Relaxed structures from a DFT study of the recoil ejection of OSiF2(OH) from the surface of α-cristobalite SiO2(101) with 4.9 F per nm², then modified (added HF: 3.7 per nm²)

They can include metastable forms, forms that only their symmetry keeps from distorting, and reference structures, such as a clean host or a free molecule. Many lattices were held, and may come from another functional. Learned potentials proposed many of the starting structures, and made any amorphous part.

A slab (14 F, 14 H, 56 O and 32 Si atoms), relaxed in r2SCAN with the first 40 atoms held:
116
Lattice="12.8567 0 0 -2.0524 12.6918 0 0 0 23.5" pbc="T T F"
H 7.08 2.814 2
H 3.353 5.987 2
H -0.375 9.16 2
H 8.755 12.333 2
H 1.73 0.184 2.474
H 10.859 3.357 2.474
H 7.132 6.53 2.474
H 3.405 9.703 2.474
O 5.86 1.102 3.332
O 2.133 4.275 3.332
O 11.262 7.448 3.332
O 7.535 10.621 3.332
Si 6.589 2.542 3.355
Si 2.862 5.715 3.355
Si -0.866 8.888 3.355
Si 8.264 12.061 3.355
Si 2.254 0.295 3.843
O 9.267 0.518 3.773
Si 11.383 3.467 3.843
O 5.539 3.691 3.773
Si 7.656 6.64 3.843
O 1.812 6.864 3.773
Si 3.929 9.813 3.843
O 10.941 10.037 3.773
O 0 2.816 3.898
O 9.129 5.989 3.898
O 5.402 9.162 3.898
O 1.675 12.335 3.898
Si 5.232 0.017 4.345
O 2.383 1.84 4.29
Si 1.505 3.19 4.345
O 11.512 5.013 4.29
Si 10.634 6.363 4.345
O 7.785 8.186 4.29
Si 6.907 9.536 4.345
O 4.058 11.358 4.29
O 7.806 2.577 4.414
O 4.078 5.75 4.414
O 0.351 8.923 4.414
O 9.481 12.096 4.414
Si 9.106 1.719 4.849
O 10.407 2.677 4.862
Si 5.374 4.889 4.855
O 6.681 5.841 4.865
Si 1.646 8.063 4.853
O 2.95 9.018 4.865
Si 10.772 11.234 4.852
O -0.777 12.189 4.866
O 5.281 0.668 5.822
O 1.525 3.802 5.844
O 10.706 7.011 5.822
O 6.907 10.162 5.833
O 8.94 1.146 6.348
O 10.555 10.649 6.346
O 5.178 4.32 6.362
O 1.456 7.488 6.36
Si 4.703 0.442 7.3
Si 0.946 3.569 7.321
Si 10.079 6.819 7.288
O 0.229 2.137 7.407
O 9.48 5.33 7.378
F 8.862 7.829 7.447
Si 6.366 10.026 7.352
O 1.874 11.733 7.352
O 5.633 8.583 7.46
F 3.64 1.594 7.562
F -0.142 4.684 7.638
O 5.262 11.183 7.665
Si 5.838 4.514 7.827
Si 2.085 7.704 7.832
O -0.171 10.168 7.836
Si -1.657 10.799 7.818
Si 9.515 1.307 7.854
O 7.324 3.888 7.861
O 3.543 7.025 7.945
O 10.979 0.641 7.983
O 5.952 6.078 8.212
O 2.249 9.271 8.185
O -1.524 12.357 8.234
O 9.691 2.865 8.25
H 2.968 3.383 8.321
Si 8.829 4.212 8.329
Si 1.311 10.569 8.308
O 5.865 0.543 8.4
Si 12.495 0.992 8.38
O 2.094 3.792 8.441
Si 5.058 7.405 8.375
H 8.395 9.875 8.404
O 7.516 10.276 8.439
H -0.82 6.94 8.462
O 11.1 7.191 8.468
O 8.471 0.597 8.847
Si 5.12 12.347 8.78
O 4.917 3.73 8.905
O 1.075 7.021 8.915
O 10.279 10.006 8.886
F 8.845 4.772 9.809
F 1.32 11.099 9.792
F 12.579 1.526 9.863
H 2.085 4.64 9.905
F 5.055 7.846 9.89
F 4.883 11.715 10.2
Si 10.48 9.419 10.394
F 3.931 2.015 10.503
Si 4.961 3.213 10.453
Si 1.176 6.568 10.478
H 9.816 7.292 10.497
F -0.835 9.1 10.583
O 2.128 5.281 10.655
O 9.531 8.181 10.739
F 6.4 2.65 10.763
F -0.302 6.26 10.936
H 3.773 4.827 11.437
F 1.755 7.73 11.36
F 10.12 10.592 11.38
O 4.623 4.356 11.51
